Crystal	Space group	Case	Functional	Remark	Result
westerveldite (FeAs)	-	-	DFT (PBE)	doubtful	electronic DOS in a window of about ±0.2 eV centered on the Fermi energy 0.275 states/eV per atom
Sn2Si3CGe4	#160	-	DFT (PBE)	doubtful	electronic DOS in a window of about ±0.2 eV centered on the Fermi energy 0.131 states/eV per atom
Pd6GeSi2	#174	pressure: 9 GPa	DFT (PBEsol)	-	electronic DOS in a window of about ±0.2 eV centered on the Fermi energy 0.220 states/eV per atom
Pt2Mo-type VNi2	-	-2% [100] uniaxial strain	DFT (PBEsol)	-	electronic DOS in a window of about ±0.2 eV centered on the Fermi energy 0.811 states/eV per atom; average electron speed at the Fermi level 3.706 10⁵ m/s; energy relative to the unstrained structure 3.351 meV atom⁻¹; tension-positive uniaxial stress -5.210 GPa
In2Sb2SeTe5	#8	-	r2SCAN meta-GGA	doubtful	electronic DOS in a window of about ±0.2 eV centered on the Fermi energy 0.121 states/eV per atom
Ta2AsP	Imm2	-	DFT (PBE)	-	electronic DOS in a window of about ±0.2 eV centered on the Fermi energy 0.140 states/eV per atom
Ge3C	#186	-	r2SCAN meta-GGA	-	electronic DOS in a window of about ±0.2 eV centered on the Fermi energy 0.132 states/eV per atom
NbGe2Sb	#160	keeping the VGe2Sb lattice	SCAN	-	electronic DOS in a window of about ±0.2 eV centered on the Fermi energy 0.457 states/eV per atom; average electron speed at the Fermi level 4.091 10⁵ m/s
WTiO4	#65	-	DFT (PBEsol)	-	electronic DOS in a window of about ±0.2 eV centered on the Fermi energy 0.621 states/eV per atom
CoNi3Si4	#6	+3% [010] uniaxial strain	r2SCAN+rVV10	-	electronic DOS in a window of about ±0.2 eV centered on the Fermi energy 0.275 states/eV per atom
Ta3Se4	#12	keeping the Ta3Te4 lattice	DFT (PBE)	-	electronic DOS in a window of about ±0.2 eV centered on the Fermi energy 0.475 states/eV per atom
In2AlNAs2	#44	applied [001]–[010] shear of +2.4%	DFT-LDA	-	electronic DOS in a window of about ±0.2 eV centered on the Fermi energy 0.096 states/eV per atom; energy relative to the unstrained structure 1.530 meV atom⁻¹; τ_shear 0.983 GPa